- NaCl-type lutetium bismuthide, -1% uniaxial strain along [001]: PET-OMAD-S (machine-learned potential) (remark: without LO-TO splitting) maximum zone-center phonon frequency (no LO-TO splitting) 107 cm^-1
- Li4HfS4 (I-42m): DFT-PBEsol (remark: without LO-TO splitting) maximum zone-center phonon frequency (no LO-TO splitting) 448 cm^-1
- IrCu5 (R32): PET-OMat-S (machine-learned potential) (remark: without LO-TO splitting) maximum zone-center phonon frequency (no LO-TO splitting) 239 cm^-1
- CoNi2Ga (P4/mmm), -3% biaxial strain in the (001) plane: SevenNet-l3i5 (machine-learned potential) (remark: without LO-TO splitting) maximum zone-center phonon frequency (no LO-TO splitting) 301 cm^-1
- Ba2Ag3Se2Te2 (I4/mmm): PET-MAD-S 1.6 (machine-learned potential) (remark: without LO-TO splitting) maximum zone-center phonon frequency (no LO-TO splitting) 203 cm^-1
- In3PAs2 (Immm): MACE-MPA-0 (machine-learned potential) (remark: without LO-TO splitting) maximum zone-center phonon frequency (no LO-TO splitting) 190 cm^-1
- LuOs2Ge2 (I4/mmm): MACE-MPA-0 (machine-learned potential) (remark: without LO-TO splitting) maximum zone-center phonon frequency (no LO-TO splitting) 270 cm^-1
- CoCu3Ni4 (P4/mmm): SevenNet-l3i5 (machine-learned potential) (remark: without LO-TO splitting) maximum zone-center phonon frequency (no LO-TO splitting) 311 cm^-1
- V4HfSiN2 (P-6m2): DFT-PBEsol (remark: without LO-TO splitting) maximum zone-center phonon frequency (no LO-TO splitting) 604 cm^-1
- C3H6N8O6 (P-1), at 1 GPa: rVV10 (remark: without LO-TO splitting) maximum zone-center phonon frequency (no LO-TO splitting) 3492 cm^-1
- MgInSnP (P4mm): DFT-PBEsol (remark: without LO-TO splitting) maximum zone-center phonon frequency (no LO-TO splitting) 317 cm^-1
- fct CoPt: DFT-r2SCAN (remark: without LO-TO splitting) maximum zone-center phonon frequency (no LO-TO splitting) 209 cm^-1